HSE06@PBE run on scheelite-type PbWO4 (001) in I41/a, slab thickness = 12.2 Å finished: calculated lowest direct band-gap energy E_dir = 4.663 eV [observed: bulk PbWO4 (scheelite, I41/a): band gap 3.9 eV]